## Pt15TcSe16 (Fmmm)
r2SCAN meta-GGA results
magnetic moment per atom: 0.0 μ_B/atom

## BaPt2In5 (Immm)
r2SCAN meta-GGA results
volume per atom: 24 A^3/atom